{"compound": "interstitial O2 in low-density a-InGaZnO4 (4.75 g/cm³)", "system": "void-adjacent site whose q = 0 configuration is triplet O2 with neither O metal-bound", "method": "r2SCAN", "remark": "a learned potential made the glass; not checked against measurements, and a related check on crystals missed; one site in one model; in a larger cell the conduction band may take its electrons", "transition level (-2/0) below Ec [eV]": -0.16, "double acceptor level (-2/-1) below Ec [eV]": -0.34}